Computed values

crystal, case, method, remark, result
amorphous Al2O3 surface with an F coverage of 7.2 nm⁻², "ligand transfer F* + SiHCl(CH3)2 → Cl* + SiHF(CH3)2, which hands Cl to a top Al atom (originally bonded to 2 O and 2 F), simulation cell with a 1.11 nm² cross-section parallel to the surface", ωB97M-V//r2SCAN+rVV10, "not checked against measurements; one patch of a glass that a learned potential made; the surface is metastable, as it has a lower form", "E_ads before reaction (negative = bound) -0.92 eV; E_rxn, isolated reactants to isolated products -0.17 eV; reaction energy from the separated reactants to the adsorbed products, before desorption -0.59 eV; desorption energy of the volatile product 0.42 eV"
c-[CCCCHCHCH]* → CCHCHCHCC* on Ir(111), -, harmonic transition-state theory on rev-vdW-DF2, this method missed its lab check on barriers, "log10 k_fwd (s⁻¹) at 200 °C 3.3; log10 k_fwd (s⁻¹) at 300 °C 5.0; log10 k_fwd (s⁻¹) at 400 °C 6.3; 300 °C reverse rate constant, log10(k/s⁻¹) -1.7"
"CH3CCHC/ScSi(010) (Sc/Si-terminated, axis convention c < a < b)", -, rev-vdW-DF2, this method missed its lab check, ΔE_form (ref. CH4(g) and H2(g)) 4.06 eV
low quartz (SiO2), C_Si defect, r2SCAN with HSE06 band edges, the host's gap may be too narrow, (0/2-) thermodynamic transition level above the valence band edge 7.25 eV; (0/2-) thermodynamic transition level below the conduction band edge 0.55 eV
melt-quenched amorphous InGaZnO4 (quench rate 3 K/ps), "O atom (bonded to 3 In and 1 Zn; 2.85 Å from the defect) at an O vacancy holding one H (charge +1; as H on metal; the missing O was bonded to 3 In; nearest metals In at 2.1 Å, In at 2.1 Å, In at 2.2 Å, Zn at 2.9 Å and Ga at 3.4 Å)", DFT-r2SCAN, such values missed their lab check; a learned potential made the glass, C_Q (e²qQ/h) of ¹⁷O -3.00 MHz; quadrupole asymmetry parameter η 0.33
glassy SiO_x at x = 1.5 (Si44O66 structural model), "reaction Si-O + H2O → Si-OH + H-O of one molecule with one Si-O bond, at one 1.63 Å bond picked for a low product, with the attacked Si bonded to 4 O, and the leaving O to 2 Si at an angle of 153° to the bond, in the product", r2SCAN+rVV10, the glass is a bond-switching model, distance between the attacked Si and the leaving O 2.64 Å; separation between the Si under attack and the incoming molecule's O 1.64 Å; distance between the O of the molecule and the transferred H 3.41 Å; distance between the leaving-group oxygen and the transferring hydrogen 0.98 Å
"P21/c HfO2 with 6.25% of the cations replaced by Mg, charge-balanced by O vacancies at 3.12% site concentration", "film constrained in plane to the (111) net of the polar phase, biaxially strained by +2%, own lowest-energy orientation, alloy modeled by one Hf30Mg2O62 SQS", DFT-r2SCAN, not checked against measurements, shortest pseudocubic lattice parameter 4.959 Å; intermediate pseudocubic lattice constant 5.136 Å; largest pseudocubic lattice parameter 5.279 Å
Cu, "diffusion of Cu-site Au via Cu vacancies, path: the lowest for long-range travel", DFT-r2SCAN, a rival form or path lies close; the same calculation in PBEsol missed its lab check, "lowest principal value of the migration dipole tensor, P_saddle − ⟨P_ground⟩ with the ground state averaged over its orientations (positive when it dilates the lattice) -3.0 eV; middle eigenvalue of ΔP = P_saddle − ⟨P_ground state⟩, with ⟨ ⟩ the average over orientations (positive for lattice expansion) 0.8 eV; ΔP_max, largest principal elastic dipole of the transition state after subtracting the orientation-averaged ground-state dipole (positive for dilatation of the crystal) 5.4 eV"